Simulation summary

Calculations on a thin (001)-oriented layer of Sc2GaSn3 (ca. 8 Å thick, in the ordered crystal's own setting, outermost Sn sites occupied by Al) with HISS+SOC (remark: doubtful) yield a density of states within about 0.2 eV of the Fermi level of 0.697 states/eV per atom.
Calculations on a (001)-oriented surface of TaNb4 (I4/m) (d_slab = 6.5 Å) with DFT-PBEsol yield a density of states within about 0.2 eV of the Fermi level of 1.560 states/eV per atom.
Calculations on a (001)-oriented surface of CaSn2Bi2 (Cmcm) (d_slab = 9.2 Å) with DFT-PBEsol yield a density of states within about 0.2 eV of the Fermi level of 0.472 states/eV per atom.
With DFT-r2SCAN, we obtain for Ca5Ga (P4/mmm) a density of states within about 0.2 eV of the Fermi level of 0.825 states/eV per atom.
With HISS, we obtain for the (10-10) surface of PtPd2Te6 (R-3) (8.1 Å film) a density of states within about 0.2 eV of the Fermi level of 0.357 states/eV per atom.
With DFT-r2SCAN, we obtain for a thin (001)-oriented layer of MgV5Ru6 (~13 Å thick ({110} of the parent cubic lattice), outermost Ru replaced by Os) a density of states within about 0.2 eV of the Fermi level of 0.723 states/eV per atom.
With DFT-PBEsol, we obtain for the (100) surface of Fe4Pt4Ni (I4/mmm) (8.1 Å film) a density of states within about 0.2 eV of the Fermi level of 1.044 states/eV per atom, a spin polarisation near the Fermi level of -58.47 % and a largest spin moment on one atom of 2.982 μB.
Calculations on the (11-20) surface of ScHfN (P3m1) (4.8 Å film) with DFT-HSE06 yield a density of states within about 0.2 eV of the Fermi level of 0.616 states/eV per atom.